Simulation summary

- ordered Ge0.5Si0.5O2 (C2, No. 5), [001] axis strained uniaxially by -1.5%: PBE strain energy per atom 0.701 meV per atom, uniaxial stress (+ tensile, − compressive) -0.771 GPa